crystal & symmetry & case & method & remark & result \\
\hline
alpha-quartz SiO$_2$ & P3$_2$21 & silicon–oxygen divacancy, charge -1, spin 1/2, about C1 symmetry, nucleus: O with 1 Si at 1.60 Å, 2.43 Å from the atom with the most spin & r2SCAN on HSE06 geometries & in a test radical the isotropic part was over 25% off the all-electron value & ¹⁷O isotropic hyperfine coupling constant -98.4 MHz; oxygen-17 anisotropic hyperfine constant b, defined by A∥ = a + 2b -71.4 MHz \\
monoclinic Hf1 O4 Zr1 & Pc & Hf-site Sb, polar orthorhombic phase, Hf and Zr in alternate (001) planes, charge -2, spin 1/2, about C1 symmetry, nucleus: O with 2 Zr at 2.04 to 2.18 Å and 1 Sb at 2.09 Å, 4.76 Å from the atom with the most spin & HSE06 & this charge is never the stable one; a lower, rearranged state exists & ¹⁷O isotropic hyperfine coupling constant -14.6 MHz; oxygen-17 anisotropic hyperfine constant b, defined by A∥ = a + 2b -1.46 MHz; e²qQ/h for ¹⁷O -3.42 MHz; EFG asymmetry parameter η 0.71; spin density integrated over the atom's Voronoi cell 0.011 electrons; s-orbital spin population in the atom's PAW sphere 0.002 electrons \\